We ran r2SCAN+rVV10 on C20H17N3O3 (P1) and found that its second-order elastic constant C11 is 16.9 GPa, its second-order elastic constant C12 is 12.7 GPa, its second-order elastic constant C13 is 12.2 GPa, its second-order elastic constant C22 is 25.9 GPa, its second-order elastic constant C23 is 13.0 GPa and its second-order elastic constant C33 is 17.3 GPa.
We ran r²SCAN on the zirconium vanadium germanide ZrVGe (I4/mmm, No. 139) and found that its second-order elastic constant C11 is 188 GPa, its second-order elastic constant C12 is 118 GPa, its second-order elastic constant C13 is 72.7 GPa, its second-order elastic constant C33 is 301 GPa, its second-order elastic constant C44 is 94.5 GPa and its second-order elastic constant C66 is 149 GPa.